{"formula": "Ta3W4", "sg": "I4/mmm", "xc": "DFT-r2SCAN", "remark": "metallic, and in good metals electrons carry most of the heat", "Pugh's ratio B/G": 2.34, "P-wave velocity VP [km s⁻¹]": 4.78, "shear wave velocity [km s⁻¹]": 2.49, "mean sound velocity vm [km s⁻¹]": 2.79, "Debye temperature (ΘD) [K]": 325, "minimum lattice contribution to the thermal conductivity [W/m·K]": 0.83}